HSE06 run on Pd6TeS5 [R32] (remark: doubtful: the cell and its end members may not have kept one structure) finished: energy of mixing from PdTe and PdS in the P63/mmc structure = 19.62 meV/atom
MS-PBEl run on Pd6Te5S [R32] (remark: doubtful: it includes the strain energy of another functional's geometry) finished: energy of mixing from PdTe and PdS in the P63/mmc structure = 20.89 meV/atom